| crystal | space group | functional | density of states within about 0.2 eV of the Fermi level [states/eV per atom] |
|---|---|---|---|
| tetragonal Si1 Ta1 Zr1 | I4/mmm | HSE03 | 0.408 |